Calculated properties

HSE06 run on radium hafnium oxide (Ra2HfO4) in I4/mmm, carriers: holes finished: minimum effective mass of holes over all directions (HSE06 w/o SOC) = 0.77 mₑ, HSE06 hole effective mass along the heaviest direction without SOC = 1.93 mₑ, assured m*_DOS,h (HSE06, no SOC) = 3.40 mₑ, p-type Fermi surface complexity factor calculated with HSE06 neglecting spin–orbit interaction = 4.3, assured valence-band Fermi surface complexity factor Nv*K* from HSE06 without spin–orbit interaction = 4.3, minimum vertical separation between the two highest valence bands near the VBM (HSE06 without SOC) = 0.00 eV